Computed values

compound & symmetry & theory & highest zone-centre vibration of the computed cell [cm⁻¹] \\
\hline
rocksalt SZn & - & HSE06 & 270.4 \\
NP5Sr9 & No. 8 & HSE06 & 331.8 \\